{"compound": "orthorhombic barium strontium tin oxide (BaSr3Sn2O8)", "space_group": "Amm2", "method": "r2SCAN-L", "remark": "doubtful: it includes the strain energy of another functional's geometry", "ΔH_mix relative to Ba2SnO4 (I4/mmm) and Sr2SnO4 (I4/mmm) [meV per atom]": 8.207}